Calculated properties

| Formula | Symmetry | System | Functional | Remark | Result |
|---|---|---|---|---|---|
| hexagonal tungsten disilicide | - | barium dopant on a tungsten site (Ba_{W}), on 1 of 9 sublattice sites | HSE06 | - | theoretical occupied-unoccupied gap 0.000 eV |
| CaMn2Bi2 | P-3m1 | neutral Mn-on-Bi antisite, 30-atom cell | HSE06 | doubtful: the moment doesn't fit the electron count, so bands are partly filled on this k-mesh | theoretical occupied-unoccupied gap 0.000 eV; cell spin magnetic moment 5 μB; max. atomic spin moment ms 4.451 μB |